{"compound": "B6As", "space_group": "R-3m", "method": "r²SCAN+D4", "enthalpy of formation [eV atom⁻¹]": -0.21}
{"compound": "ordered Hf0.5Zr0.5O2", "space_group": "Pmmn, orthorhombic", "system": "(100) face, 3.6 Å film", "method": "HSE06@PBE", "E_vac − E_CBM [eV]": 1.88}
{"compound": "Al3B5N8", "space_group": "Cm, monoclinic", "system": "C substituting for N (CN) (site 4 of 6), 1 in 16", "method": "DFT (PBEsol)", "remark": "doubtful", "M_tot per cell [μB]": 0.500, "maximum local spin moment [μB]": 0.143}
{"compound": "cobalt metal", "space_group": "Fm-3m, cubic", "system": "(001) face, 8.7 Å film", "method": "DFT (PBEsol)", "average nearest-neighbour interatomic distance [Å]": 2.418, "film thickness (nucleus to nucleus) [Å]": 6.839, "shortest interatomic distance d_min [Å]": 2.410}
{"compound": "ZrPtS2Se2", "space_group": "P3m1, trigonal", "system": "Br substituting for S (BrS) (next to 3 Zr), 1 in 8", "method": "r²SCAN+D3(BJ)", "unit-cell parameter a [Å]": 3.663, "unit-cell parameter c [Å]": 11.48, "⟨dNN⟩ (dopant site, 3-fold coordination) [Å]": 2.795, "per-atom volume change ΔV/V0 [%]": 1.311}
{"compound": "Nb2SC MAX phase", "space_group": "P6_3/mmc, hexagonal", "system": "N substituting for C (NC), 1 in 8", "method": "DFT (PBEsol)", "substitution energy [eV]": -0.57}
{"compound": "W2TiMoSi8", "space_group": "P-1, triclinic", "method": "DFT (PBEsol)", "remark": "doubtful: it includes the strain energy of another functional's geometry", "mixing enthalpy with respect to C2/m WMoSi4 and C2/m WTiSi4 [meV per atom]": -1.661}
{"compound": "C14 Laves phase Be2Cr", "system": "(10-10) face, 10.9 Å film", "method": "DFT-LDA", "remark": "doubtful: it includes the strain energy of another functional's geometry", "surface energy σ [J/m^2]": 3.68}
{"compound": "CoPd", "space_group": "P-6m2, hexagonal", "system": "(11-20) face, 5.3 Å film", "method": "DFT (PBEsol)", "magnetic moment [μB/atom]": 1.13}
{"compound": "YScAs2", "space_group": "P4/mmm, tetragonal", "system": "(110) face, 5.6 Å film", "method": "PET-MAD-S 1.6 (machine-learned potential)", "surface energy σ [J/m^2]": 0.74}
{"compound": "fluorite-type Al2Cu", "method": "DFT (PBE)", "electronic density of states near the Fermi level (within about 0.4 eV) [states/eV per atom]": 0.288}
{"compound": "ordered GeS0.5Se0.5", "system": "2D form", "method": "DFT (PBEsol)", "VBM depth below vacuum [eV]": 4.37}
{"compound": "Nb2Mn", "space_group": "P-3m1", "system": "(0001) surface, 14.2 Å film", "method": "DFT (PBEsol)", "remark": "doubtful", "E_vac − EF [eV]": 3.06}
{"compound": "ordered ZnSe0.5Te0.5", "space_group": "P3m1, trigonal", "method": "DFT (PBEsol)", "calculated bandgap energy [eV]": 0.47, "experiment": "ZnSe0.5Te0.5 (alloy, F-43m): band gap = 2.3 eV"}
{"compound": "BaPd2SbBi", "space_group": "Pmm2, orthorhombic", "system": "(010) face, 7.3 Å film", "method": "DFT (PBEsol)", "E_vac − EF [eV]": 3.48}
{"compound": "aluminium antimonide", "system": "(110) face, 13.1 Å film", "method": "r²SCAN+rVV10", "remark": "doubtful: it includes the strain energy of another functional's geometry", "surface energy σ [J/m^2]": 0.76}